SrV₂P₄O₁₄ (space group P1̄, No. 2), absolute temperature 300 K by r2SCAN+U => 100 × F_cubic/F_harmonic at classical thermal displacements 13, percentage contribution of four-phonon processes to the scattering of heat-carrying phonons 15, wave-like tunneling share of κL in percent 15
Ni₃Hf₃As₄ (space group I4̄3d, No. 220), absolute temperature 600 K by r²SCAN => 100 × F_cubic/F_harmonic at classical thermal displacements 22, percentage contribution of four-phonon processes to the scattering of heat-carrying phonons 9, wave-like tunneling share of κL in percent 15
UCa₂K₃Te₆ (space group C2/m, No. 12), absolute temperature 300 K by r2SCAN+rVV10 => 100 × F_cubic/F_harmonic at classical thermal displacements 22, percentage contribution of four-phonon processes to the scattering of heat-carrying phonons 9, wave-like tunneling share of κL in percent 5
AlRuFeV (space group F4̄3m, No. 216), absolute temperature 300 K by r²SCAN => 100 × F_cubic/F_harmonic at classical thermal displacements 9, percentage contribution of four-phonon processes to the scattering of heat-carrying phonons 4, wave-like tunneling share of κL in percent 0.00
YPS₄ (space group P1̄, No. 2), absolute temperature 600 K by r2SCAN+rVV10 => 100 × F_cubic/F_harmonic at classical thermal displacements 23, percentage contribution of four-phonon processes to the scattering of heat-carrying phonons 15, wave-like tunneling share of κL in percent 15
La2AgP2O (space group C2/m), at 300 K by r²SCAN => 100 × F_cubic/F_harmonic at classical thermal displacements 17, percentage contribution of four-phonon processes to the scattering of heat-carrying phonons 9, wave-like tunneling share of κL in percent 6
MnSbSe4 (space group C2/m), at 600 K by r2SCAN+rVV10 => 100 × F_cubic/F_harmonic at classical thermal displacements 28, percentage contribution of four-phonon processes to the scattering of heat-carrying phonons 11, wave-like tunneling share of κL in percent 2
TaCuAg₂S₄ (space group Pmn2₁, No. 31), absolute temperature 300 K by r²SCAN => 100 × F_cubic/F_harmonic at classical thermal displacements 22, percentage contribution of four-phonon processes to the scattering of heat-carrying phonons 28, wave-like tunneling share of κL in percent 25